## alpha-Ga2O3 in R-3c, H-for-O substitution, 1E20 defects/cc, defect charge +1, free-carrier scattering off
HSE06 (partly with r²SCAN force constants) + T-matrix and Boltzmann transport results
remark: the same calculation in r2SCAN missed its lab check on dopants that give free carriers; the defect's scattering is probably a little low
⟨τph-def⁻¹⟩ at 1.5 THz (IFC perturbation only): 0.89 ns⁻¹
⟨τph-def⁻¹⟩ at 2 THz (IFC perturbation only): 3.4 ns⁻¹
⟨τph-def⁻¹⟩ at 3 THz (IFC perturbation only): 43 ns⁻¹
⟨τph-def⁻¹⟩ at 4 THz (IFC perturbation only): 48 ns⁻¹
⟨τph-def⁻¹⟩ at 6 THz (IFC perturbation only): 64 ns⁻¹
⟨τph-def⁻¹⟩ at 8 THz (IFC perturbation only): 54 ns⁻¹

## wurtzite AlN, Pt-for-Al substitution, 1×10^20 uncharged defects per cm³, each with 3 unpaired electrons
PBEsol (partly with r²SCAN force constants) + T-matrix and Boltzmann transport results
remark: the same calculation in r2SCAN missed its lab check; leaves out scattering by the defect's spin or reorientation
⟨τph-def⁻¹⟩ at 2 THz (IFC perturbation only): 0.54 ns⁻¹
⟨τph-def⁻¹⟩ at 3 THz (IFC perturbation only): 4.4 ns⁻¹
⟨τph-def⁻¹⟩ at 4 THz (IFC perturbation only): 57 ns⁻¹
⟨τph-def⁻¹⟩ at 6 THz (IFC perturbation only): 93 ns⁻¹
⟨τph-def⁻¹⟩ at 8 THz (IFC perturbation only): 96 ns⁻¹
⟨τph-def⁻¹⟩ at 12 THz (IFC perturbation only): 78 ns⁻¹

## ZnInGaO4 in R3m, Sn on Ga's site, ordered model, charge +1, no free-carrier scattering, 1e20 defects/cm³
HSE06 (partly with r²SCAN force constants) + T-matrix and Boltzmann transport results
remark: the same calculation in r2SCAN missed its lab check on dopants that give free carriers; the defect's scattering is probably a little low; the real, disordered material conducts heat much less well
⟨τph-def⁻¹⟩ at 0.5 THz (IFC perturbation only): 0.0023 ns⁻¹
⟨τph-def⁻¹⟩ at 1 THz (IFC perturbation only): 0.037 ns⁻¹
⟨τph-def⁻¹⟩ at 1.5 THz (IFC perturbation only): 0.20 ns⁻¹
⟨τph-def⁻¹⟩ at 2 THz (IFC perturbation only): 0.69 ns⁻¹
⟨τph-def⁻¹⟩ at 3 THz (IFC perturbation only): 18 ns⁻¹
⟨τph-def⁻¹⟩ at 4 THz (IFC perturbation only): 8.7 ns⁻¹

## zinc blende GaAs in F-43m, Bi-for-As substitution, defect conc. 1E20/cm³, charge 0
r²SCAN + T-matrix and Boltzmann transport results
remark: this method missed its lab check
⟨τph-def⁻¹⟩ at 0.5 THz (IFC perturbation only): 0.0041 ns⁻¹
⟨τph-def⁻¹⟩ at 1 THz (IFC perturbation only): 0.087 ns⁻¹
⟨τph-def⁻¹⟩ at 1.5 THz (IFC perturbation only): 0.94 ns⁻¹
⟨τph-def⁻¹⟩ at 2 THz (IFC perturbation only): 22 ns⁻¹
⟨τph-def⁻¹⟩ at 3 THz (IFC perturbation only): 21 ns⁻¹
⟨τph-def⁻¹⟩ at 4 THz (IFC perturbation only): 0.63 ns⁻¹

## C in Fd-3m, Ag at a substitutional site, 1×10^20 uncharged defects per cm³, each with 3 unpaired electrons
r²SCAN + T-matrix and Boltzmann transport results
remark: this method missed its lab check; leaves out scattering by the defect's spin or reorientation
⟨τph-def⁻¹⟩ at 4 THz (IFC perturbation only): 0.33 ns⁻¹
⟨τph-def⁻¹⟩ at 6 THz (IFC perturbation only): 1.8 ns⁻¹
⟨τph-def⁻¹⟩ at 8 THz (IFC perturbation only): 7.7 ns⁻¹
⟨τph-def⁻¹⟩ at 12 THz (IFC perturbation only): 260 ns⁻¹
⟨τph-def⁻¹⟩ at 16 THz (IFC perturbation only): 130 ns⁻¹
⟨τph-def⁻¹⟩ at 24 THz (IFC perturbation only): 100 ns⁻¹

## c-Si, Zn at a substitutional site, 1E20 defects/cc, defect charge -2, free-carrier scattering off
PBEsol (partly with r²SCAN force constants) + T-matrix and Boltzmann transport results
remark: the same calculation in r2SCAN missed its lab check on dopants that give free carriers
⟨τph-def⁻¹⟩ at 1 THz (IFC perturbation only): 0.065 ns⁻¹
⟨τph-def⁻¹⟩ at 1.5 THz (IFC perturbation only): 0.35 ns⁻¹
⟨τph-def⁻¹⟩ at 2 THz (IFC perturbation only): 1.3 ns⁻¹
⟨τph-def⁻¹⟩ at 3 THz (IFC perturbation only): 65 ns⁻¹
⟨τph-def⁻¹⟩ at 4 THz (IFC perturbation only): 100 ns⁻¹
⟨τph-def⁻¹⟩ at 6 THz (IFC perturbation only): 64 ns⁻¹

## zinc-blende GeSi in F-43m, Y on Si's site, ordered model, charge +1, Y relaxed off the site, no free-carrier scattering, 1e20 defects/cm³
HSE06 (partly with r²SCAN force constants) + T-matrix and Boltzmann transport results
remark: the same calculation in r2SCAN missed its lab check on dopants that give free carriers; rough, as its electronic state depends on the k-points; the real, disordered material conducts heat much less well
⟨τph-def⁻¹⟩ at 0.5 THz (IFC perturbation only): 0.074 ns⁻¹
⟨τph-def⁻¹⟩ at 1 THz (IFC perturbation only): 1.4 ns⁻¹
⟨τph-def⁻¹⟩ at 1.5 THz (IFC perturbation only): 69 ns⁻¹
⟨τph-def⁻¹⟩ at 2 THz (IFC perturbation only): 100 ns⁻¹
⟨τph-def⁻¹⟩ at 3 THz (IFC perturbation only): 150 ns⁻¹
⟨τph-def⁻¹⟩ at 4 THz (IFC perturbation only): 110 ns⁻¹

## wurtzite ZnO, interstitial H atom, 1E20 defects/cc, defect charge +1, free-carrier scattering off
r²SCAN + T-matrix and Boltzmann transport results
remark: this method missed its lab check on dopants that give free carriers; the defect's scattering is probably a little low; the longest shear waves are probably too slow; rough, as an atom is too loosely held to be harmonic
⟨τph-def⁻¹⟩ at 0.5 THz (IFC perturbation only): 0.31 ns⁻¹
⟨τph-def⁻¹⟩ at 1 THz (IFC perturbation only): 8.1 ns⁻¹

## zinc blende GaP in F-43m, Al-for-Ga substitution, defect conc. 1E20/cm³, charge 0
HSE06 (partly with r²SCAN force constants) + T-matrix and Boltzmann transport results
remark: the same calculation in r2SCAN missed its lab check
⟨τph-def⁻¹⟩ at 0.5 THz (IFC perturbation only): 9.7e-05 ns⁻¹
⟨τph-def⁻¹⟩ at 1 THz (IFC perturbation only): 0.0019 ns⁻¹
⟨τph-def⁻¹⟩ at 1.5 THz (IFC perturbation only): 0.012 ns⁻¹
⟨τph-def⁻¹⟩ at 2 THz (IFC perturbation only): 0.056 ns⁻¹
⟨τph-def⁻¹⟩ at 3 THz (IFC perturbation only): 0.99 ns⁻¹

## c-BN, Cl-for-N substitution, 1E20 defects/cc, defect charge +2, free-carrier scattering off
r²SCAN + T-matrix and Boltzmann transport results
remark: this method missed its lab check on dopants that give free carriers; the defect's scattering is probably a little low
⟨τph-def⁻¹⟩ at 3 THz (IFC perturbation only): 0.039 ns⁻¹
⟨τph-def⁻¹⟩ at 4 THz (IFC perturbation only): 0.13 ns⁻¹
⟨τph-def⁻¹⟩ at 6 THz (IFC perturbation only): 0.75 ns⁻¹
⟨τph-def⁻¹⟩ at 8 THz (IFC perturbation only): 2.7 ns⁻¹
⟨τph-def⁻¹⟩ at 12 THz (IFC perturbation only): 18 ns⁻¹
⟨τph-def⁻¹⟩ at 16 THz (IFC perturbation only): 73 ns⁻¹

## 4H-SiC in P63mc, Pt-for-C substitution, 4H phase, k-type C position, uncharged, defect conc. 1E20/cm3
r²SCAN + T-matrix and Boltzmann transport results
remark: this method missed its lab check
⟨τph-def⁻¹⟩ at 2 THz (IFC perturbation only): 0.25 ns⁻¹
⟨τph-def⁻¹⟩ at 3 THz (IFC perturbation only): 1.5 ns⁻¹
⟨τph-def⁻¹⟩ at 4 THz (IFC perturbation only): 5.8 ns⁻¹
⟨τph-def⁻¹⟩ at 6 THz (IFC perturbation only): 67 ns⁻¹
⟨τph-def⁻¹⟩ at 8 THz (IFC perturbation only): 160 ns⁻¹
⟨τph-def⁻¹⟩ at 12 THz (IFC perturbation only): 110 ns⁻¹

## α-Al2O3 in R-3c, Co on Al's site, charge -1, 3 unpaired electrons, no free-carrier scattering, 1e20 defects/cm³
r²SCAN + T-matrix and Boltzmann transport results
remark: this method missed its lab check on dopants that give free carriers; the defect's scattering is probably a little low; leaves out scattering by the defect's spin or reorientation
⟨τph-def⁻¹⟩ at 2 THz (IFC perturbation only): 0.12 ns⁻¹
⟨τph-def⁻¹⟩ at 3 THz (IFC perturbation only): 0.62 ns⁻¹
⟨τph-def⁻¹⟩ at 4 THz (IFC perturbation only): 2.1 ns⁻¹
⟨τph-def⁻¹⟩ at 6 THz (IFC perturbation only): 17 ns⁻¹
⟨τph-def⁻¹⟩ at 8 THz (IFC perturbation only): 50 ns⁻¹
⟨τph-def⁻¹⟩ at 12 THz (IFC perturbation only): 95 ns⁻¹